Calculated properties

DFT (PBEsol) run on HfTiCu (space group P4/nmm), (110) surface, 10.8 Å film finished: surface energy γ = 2.13 J/m^2
WC run on SrGaSiH (space group P3m1, no. 156), substitutional Ge on the Ga site, on 1 of 9 sublattice sites (remark: doubtful: it includes the strain energy of another functional's geometry) finished: substitution energy E_sub = 0.86 eV
DFT (PBEsol) run on Co₂Pt₂NiRh₂ (space group Pm, no. 6) finished: crystal density = 14.21 g cm⁻³, mean nearest-neighbor separation = 2.547 Å, a = 4.580 Å, lattice parameter b = 2.647 Å, c = 14.97 Å, conventional unit-cell parameter β = 95.87 °
r2SCAN meta-GGA run on TaNb2C2 (space group R-3m) finished: a = 3.153 Å, c = 22.46 Å, crystal density = 10.07 g cm⁻³, mean nearest-neighbor separation = 2.193 Å, minimum interatomic distance = 2.182 Å
HSE06 hybrid DFT run on Hf₂TaAu (110) surface (space group P4/mmm, no. 123), 11.8 Å thick finished: theoretical VBM–CBM gap = 0.00 eV
DFT (PBEsol) run on Ta₅Si₃ (space group Fmmm, no. 69), substitutional Bi on the Si site (9-fold site), on 1 of 12 sublattice sites finished: density of electronic states g(E) within roughly 0.4 eV on either side of the Fermi level = 0.413 states/eV per atom
HSE06 hybrid DFT run on Hg₃Zn₂Te₅ (100) surface (space group C2, no. 5), 20.0 Å thick finished: electron affinity (EA) = 4.37 eV
DFT (PBEsol) run on Sc₂Rh₆B (111) surface (space group Fm3̄m, no. 225), 13.7 Å thick finished: surface energy γ = 2.42 J/m^2
HISS+SOC run on Au₄CuGa (100) surface (space group Cmmm, no. 65), 8.3 Å thick finished: density of electronic states g(E) within roughly 0.2 eV on either side of the Fermi level = 0.246 states/eV per atom
r2SCAN+SOC run on Sc₂RuIr (110) surface (space group Fm3̄m, no. 225), 4.5 Å thick finished: work function Φ = 4.15 eV
PET-MAD-S 1.6 (machine-learned potential) run on Au2Ag7Ga2 (space group C2/m), (010) surface, 12.0 Å film finished: surface energy γ = 1.11 J/m^2
DFT (PBEsol) run on CaCu₃Si₂Ge₂O₁₂ (space group C2/m, no. 12) finished: net magnetic moment μ = 0.15 μ_B/atom
DFT (PBEsol) run on ScZn₂Ga₂ (space group I4/mmm, no. 139), substitutional Al on the Ga site, on 1 of 10 sublattice sites finished: substitution energy E_sub = 0.33 eV
r2SCAN+SOC run on Sr2Pd (space group Pnma), (001) surface, 4.8 Å film finished: density of electronic states g(E) within roughly 0.4 eV on either side of the Fermi level = 0.728 states/eV per atom
r2SCAN+rVV10 run on MoSTe, sheet finished: electron affinity (EA) = 4.08 eV
DFT (PBEsol) run on NbW₂Mo₈ (100) surface (space group C2/m, no. 12), 16.8 Å thick finished: work function Φ = 4.12 eV
WC run on BaSr2Pd (space group Cmcm), (001) surface, 5.2 Å film finished: density of electronic states g(E) within roughly 0.2 eV on either side of the Fermi level = 0.955 states/eV per atom
DFT-LDA run on Cd₂HgSSe₂ (space group P3m1, no. 156) (remark: without LO-TO splitting) finished: top zone-centre optical mode = 265 cm-1
DFT (PBEsol) run on NbPd (101) surface (space group P4/mmm, no. 123), 9.2 Å thick finished: surface energy γ = 2.25 J/m^2
DFT (PBEsol) run on BiTeS (space group C2/m), (001) surface, 22.5 Å film finished: IP = 4.44 eV
WC run on MgSiO3 post-perovskite (space group Cmcm), C substituting for O (site 2 of 2), 1 in 36 (remark: doubtful: it includes the strain energy of another functional's geometry) finished: substitution energy E_sub = 8.27 eV
DFT-LDA run on HgZn₃S₃Te (112̄0) surface (space group P3m1, no. 156), 4.0 Å thick finished: electron affinity (EA) = 3.66 eV
r2SCAN meta-GGA run on LaAu₂ZnGa (space group F222, no. 22) finished: bulk modulus B_0 = 98 GPa
mBEEF run on CoAl4 (space group I4/mmm), Ga substituting for Al (12-fold site), 1 in 36 finished: density of electronic states g(E) within roughly 0.4 eV on either side of the Fermi level = 0.404 states/eV per atom